BaCuFeO5Y [No. 129] by r²SCAN+U -> bulk elastic modulus 134 GPa
AlCa3O12Ti3Y [No. 7] by B3LYP -> net magnetization 0.0 μ_B/atom
CuFFeH2O3 [No. 2] by r²SCAN+U+rVV10 -> formation energy -1.4 eV per atom
TiU [No. 51], (201) face by DFT-PBEsol -> work function Φ 3.8 eV
Hf2NbO6 [No. 14] by DFT-r2SCAN -> formation energy -3.4 eV per atom
pyrite IrO2 by DFT-r2SCAN -> largest atomic magnetic moment 0.28 Bohr magnetons, saturation magnetization 0.25 T, magnitude of the spin polarisation P at the Fermi energy 22 %, magnetic energy difference ΔE = E_other − E_FM (lowest-energy other order) 12 meV per magnetic atom
Ga2O5Se [No. 2] by r²SCAN+rVV10 -> V/N 13 A^3/atom
Fe3Hf2LiO12V2 [No. 146] by r²SCAN+U -> crystal density 6.35 g/cm³, decomposition energy (negative if stable) 96 meV atom⁻¹
NbSrTe5W [No. 6] by DFT-r2SCAN -> V/N 31 A^3/atom
Ag38Al5Sc29Ta8 [No. 123] by DFT-r2SCAN -> net magnetization 0.0 μ_B/atom
KMgSbTeZn [No. 62] by HSE06+D3 -> V/N 28 A^3/atom
Fe4O11Ru2 [No. 9] by r²SCAN+U -> formation energy -1.4 eV per atom
CeLa2O13Th4 [No. 1] by DFT-HSE06 -> calculated smallest direct gap 3.94 eV
Cu2O6OsTa [No. 148] by r²SCAN+U -> decomposition energy (negative if stable) 73 meV atom⁻¹, total DOS at the Fermi energy 0.06 per eV per atom
FeMn2O6W [No. 1] by r²SCAN+U -> largest atomic magnetic moment 4.17 Bohr magnetons, saturation magnetization 0.00 T, magnetic energy difference ΔE = E_other − E_FM (lowest-energy other order) -31 meV per magnetic atom
CdMoTe2 [Cm] by r²SCAN+rVV10 -> V/N 31 A^3/atom
OPb3Se3Sr [No. 123] by r²SCAN+rVV10 -> V/N 27 A^3/atom
CuTi2SbO6 [Amm2] by r²SCAN+rVV10 -> V/N 11 A^3/atom
double perovskite AgCs2F6K by DFT-r2SCAN -> net magnetization 0.0 μ_B/atom
C2TaV2 [No. 166] by DFT-r2SCAN -> formation energy -0.6 eV per atom
BiRhRuO6 [P2/c] by r²SCAN+rVV10 -> formation energy -1.1 eV per atom
Ga2O7Si2 [No. 2] by DFT-r2SCAN -> net magnetization 0.0 μ_B/atom
La2Mo2O9 [No. 1], (011) face by DFT-r2SCAN -> surface energy σ 0.6 J m-2
Cu2NbO4F [P21/c] by DFT-r2SCAN -> V/N 11 A^3/atom